DFT results

According to GGA-PBE, Tl2BiSbTe4 (C2/m) (+0.75% uniaxial strain along [100]) has an energy relative to the unstrained cell of 0.133 meV/atom and a uniaxial stress, positive in tension of 0.208 GPa. At the MACE-MPA-0 (machine-learned potential) level, SnAl2GeO6 (R3, No. 146) ((0001) plane strained biaxially by +2.4%) shows a volume of 11.0 Å³ per atom. At the r2SCAN meta-GGA level, ordered Sn0.5Ge0.5 (Pmma, No. 51) (shear strain of +2.25% between the [100] and [010] directions) (remark: doubtful) shows a density of states within about 0.2 eV of the Fermi level of 0.061 states/eV per atom. According to r2SCAN meta-GGA, rock-salt CaO (Fm-3m) has a computed smallest direct gap of 4.616 eV. Experimentally, it has a smallest direct gap of 6.88 eV (NaCl type, single crystal, 2 K, direct gap at X point). According to GGA-PBE, a freestanding sheet of GeBi2Te4 has an electron affinity of 4.25 eV. According to HSE06 hybrid DFT, CdHgZnS3 (P3m1, No. 156) has a computed smallest direct gap of 1.524 eV. According to GGA-PBE, TiC (P6_3/mmc, No. 194) ((10-10) plane strained biaxially by -1%) has a density of states within about 0.2 eV of the Fermi level of 0.120 states/eV per atom. According to PET-MAD-S 1.6 (machine-learned potential), Al3AsSb2 (I-4m2, No. 119) has a lowest optical phonon at the zone centre (negative if imaginary) of 65.64 cm⁻¹. According to r2SCAN meta-GGA, La2ScAlO6 (I4/m) has a mean electron mass of 0.67 electron masses. At the GGA-PBEsol level, anatase HfO2 (I4_1/amd, No. 141) (remark: doubtful: it includes the strain energy of another functional's geometry) shows an energy relative to the Pca21 structure of 25.91 meV/atom. At the PBE+D4 level, cubic BN ((001) plane strained biaxially by -2%) shows a lowest optical phonon at the zone centre (negative if imaginary) of 1076 cm⁻¹ and a mean electronic relative permittivity of 4.574. In experiments on unstrained BN (cubic, F-43m), the electronic permittivity is 4.5 (300 K). According to GLLB-SC, Ga5AlP6 (C222, No. 21) ((001) plane strained biaxially by -2.4%) has a hole mass (harmonic mean over directions) of 0.272 m_e. According to GGA-PBEsol, NaBiZr2O6 (R3, No. 146) (ε_biax = +2% in the (10-10) plane, all other strains zero) has a lowest optical phonon at the zone centre (negative if imaginary) of 95.48 cm⁻¹, a mean electronic relative permittivity of 5.153 and a long-wavelength refractive index (mean over directions) of 2.270. At the PET-OMAD-S+D3(BJ) (machine-learned potential) level, In3Ga5Se6S2 (P3m1, No. 156) ((0001) plane strained biaxially by +1%) shows a volume of 24.2 Å³ per atom. At the GGA-PBE level, a freestanding sheet of Bi2ScIn3Sb2Te12 (in-plane strain: +1.5%, biaxial) (remark: doubtful) shows an electron affinity of 5.05 eV. At the GGA-PBE level, ScLuAl2O6 (P-3m1, No. 164) shows a hole mass (harmonic mean over directions) of 1.133 m_e.